Formula & Space group & Case & Method & Remark & Result \\
\hline
Ag & Fm-3m & cleavage on the (111) plane, cut between atomic planes 2.37 Å apart & DFT-r2SCAN & - & density of broken bonds 41.1 per nm²; longitudinal elastic stiffness along the plane's normal 158 GPa \\
indium & I4/mmm & cleavage fracture on (001) planes, body-centred tetragonal structure, cut between atomic planes 2.52 Å apart & DFT-r2SCAN & in r2SCAN the structure is unstable, or nearly so, even before it's strained & density of broken bonds 38.4 per nm²; longitudinal elastic stiffness along the plane's normal 46 GPa \\
zinc & P63/mmc & cleavage fracture on (10-10) planes, cut across the 1.51 Å interlayer gap & DFT-r2SCAN & - & density of broken bonds 46.8 per nm²; longitudinal elastic stiffness along the plane's normal 211 GPa \\
magnesium oxide & Fm-3m & cleavage fracture on (100) planes, cleavage across an interplanar gap of 2.10 Å, exposing Mg and O atoms on each side & DFT-r2SCAN & - & density of broken bonds 22.7 per nm²; longitudinal elastic stiffness along the plane's normal 319 GPa \\
nickel monosilicide & Pnma & cleavage fracture on (101) planes, MnP prototype, lattice parameters b < a < c, cut across a 0.71 Å interplanar gap, each side ending in Si & DFT-r2SCAN & - & density of broken bonds 47.5 per nm²; longitudinal elastic stiffness along the plane's normal 331 GPa \\
magnesium aluminate & Fd-3m & cleavage fracture on (100) planes, spinel structure, a corrugated cut whose sides interlock by 0.22 Å, with O outermost on both sides & DFT-r2SCAN & this cut was chosen for its relaxed work, and a flat one may break fewer bonds & density of broken bonds 30.7 per nm² \\
nickel monoaluminide & Pm-3m & cleavage fracture on (100) planes, cleavage between adjacent Ni and Al planes spaced 1.43 Å apart & DFT-r2SCAN & - & density of broken bonds 73.3 per nm²; longitudinal elastic stiffness along the plane's normal 234 GPa \\